Calculated properties

CsRbMgFeF6 (I-4m2) by r2SCAN -> ΔE_f -3.1 eV per atom
CrFeO3 (R3c, no. 161) by r2SCAN -> crystal density 5.29 g cm⁻³, E_compound − E_competing phases 11 meV/atom, crystal binding energy relative to isolated atoms 5.39 eV per atom [experiment: CrFeO3 (R-3c): density 5 g/cm³]